According to PBEsol on HSE06 geometries, the (Al_Hf–Sc_Hf) defect complex in ferroelectric orthorhombic hafnium(IV) oxide (charge -1, spin 1/2, about C1 symmetry) (remark: this charge is never the stable one; the electron may be partly the host's own) has a net spin on all the Al atoms of -0.01 electrons, a net spin on all the Hf atoms of -0.01 electrons, a net spin on all the O atoms of 1.02 electrons and a net spin on all the Sc atoms of 0.00 electrons.
According to r2SCAN on HSE06 geometries, F on O's site next to Mg on Al's site in θ-Al2O3 (C2/m) (charge -1, spin 1/2, on the O site with 3 Al at a mean 1.83 Å and the Al site with 6 O at a mean 1.93 Å, about C1 symmetry) (remark: this charge is never the stable one) has a net spin on all the Al atoms of 0.54 electrons, a net spin on all the F atoms of 0.08 electrons, a net spin on all the Mg atoms of 0.02 electrons and a net spin on all the O atoms of 0.36 electrons.
At the DD-PBE0 on HSE06 geometries level, the (Al_Ge–Al_Ge) defect complex in argutite (germanium(IV) oxide) (charge -1, spin 1/2, about Cs symmetry) shows a net spin on all the Al atoms of -0.01 electrons, a net spin on all the Ge atoms of -0.01 electrons and a net spin on all the O atoms of 1.03 electrons.
According to r2SCAN on HSE06 geometries, the (Zr_Al–N_i) defect complex in wurtzite aluminium nitride (#186) (charge +1, spin 1/2, about C1 symmetry) has a net spin on all the Al atoms of 0.06 electrons, a net spin on all the N atoms of 0.95 electrons and a net spin on all the Zr atoms of -0.01 electrons.
At the DD-PBE0 on HSE06 geometries level, the (Al_Sn–Sb_Sn) defect complex in rutile tin(IV) oxide (charge +1, spin 1/2, about C1 symmetry) shows a net spin on all the Al atoms of -0.01 electrons, a net spin on all the O atoms of 1.02 electrons, a net spin on all the Sb atoms of 0.00 electrons and a net spin on all the Sn atoms of -0.02 electrons.
According to HSE06, Al on Si's site next to Y on Hf's site in HfSiO4 (I41/amd) (charge -1, spin 1/2, about Cs symmetry) has a net spin on all the Al atoms of -0.01 electrons, a net spin on all the Hf atoms of -0.01 electrons, a net spin on all the O atoms of 1.02 electrons, a net spin on all the Si atoms of 0.00 electrons and a net spin on all the Y atoms of 0.00 electrons.
At the r2SCAN on HSE06 geometries level, the (Al_Si–B_Si) defect complex in beta-trisilicon tetranitride (charge -1, spin 1/2, about Cs symmetry) shows a net spin on all the Al atoms of 0.00 electrons, a net spin on all the B atoms of -0.01 electrons, a net spin on all the N atoms of 1.01 electrons and a net spin on all the Si atoms of 0.01 electrons.